Calculated properties

With hybrid DFT (HSE06), we obtain for a Ta_Hf-Sr_Hf pair in HfO2 (Pca2_1, orthorhombic) (remark: the host may rearrange around Sr_Hf–Ta_Hf(+1)) a binding energy Eb (Sr_Hf[0] + Ta_Hf[1+] -> (Sr_Hf–Ta_Hf)[1+], energy released on pairing) of 0.27 eV.